Calculations on p-type carriers in tetragonal ordered CdTe0.5Se0.25S0.25 in I-42m with r2SCAN + spin-orbit coupling (remark: The undoped crystal's own electrons and holes change the coefficient by 10 μV/K or more up to 10¹⁸ per cm³ at 900 K, and the second set's often at heavier doping and lower temperature too. Those values hang on the gap, and on giving electrons and holes the same relaxation time. r2SCAN usually makes a gap too narrow. HSE06 gives these bands a gap of 1.16 eV) yield a 600 K Seebeck coefficient when doped to 1e+18 carriers per cubic centimeter of 560 uV/K, a 600 K Seebeck coefficient when doped to 1e+19 carriers per cubic centimeter of 368 uV/K, a 600 K Seebeck coefficient when doped to 1e+20 carriers per cubic centimeter of 202 uV/K and a 600 K Seebeck coefficient when doped to 1e+21 carriers per cubic centimeter of 89 uV/K. With HSE06 + spin-orbit coupling, we obtain for electrons in Ag2TiO3 in C2/c a 600 K Seebeck coefficient when doped to 1e+18 carriers per cubic centimeter of -622 uV/K, a 600 K Seebeck coefficient when doped to 1e+19 carriers per cubic centimeter of -424 uV/K, a 600 K Seebeck coefficient when doped to 1e+20 carriers per cubic centimeter of -233 uV/K and a 600 K Seebeck coefficient when doped to 1e+21 carriers per cubic centimeter of -69 uV/K. With r2SCAN + spin-orbit coupling, we obtain for p-type carriers in monoclinic Ca2Ta2O7 in C2/m a 600 K Seebeck coefficient when doped to 1e+18 carriers per cubic centimeter of 790 uV/K, a 600 K Seebeck coefficient when doped to 1e+19 carriers per cubic centimeter of 592 uV/K, a 600 K Seebeck coefficient when doped to 1e+20 carriers per cubic centimeter of 396 uV/K and a 600 K Seebeck coefficient when doped to 1e+21 carriers per cubic centimeter of 214 uV/K. With r2SCAN + spin-orbit coupling, we obtain for mobile electrons in orthorhombic Sc3VO7 in C222_1 a 600 K Seebeck coefficient when doped to 1e+18 carriers per cubic centimeter of -728 uV/K, a 600 K Seebeck coefficient when doped to 1e+19 carriers per cubic centimeter of -530 uV/K, a 600 K Seebeck coefficient when doped to 1e+20 carriers per cubic centimeter of -334 uV/K and a 600 K Seebeck coefficient when doped to 1e+21 carriers per cubic centimeter of -156 uV/K.